1. cubic CdTe, Ag dopant on a Cd site: HSE distance from the Ag atom to its nearest neighbour, Te (charge 0) 2.76 Å, displacement of the Ag atom from the lattice site (charge 0) 0.01 Å, distance from the Ag atom to its nearest neighbour, Te (charge -1) 2.77 Å, displacement of the Ag atom from the lattice site (charge -1) 0.00 Å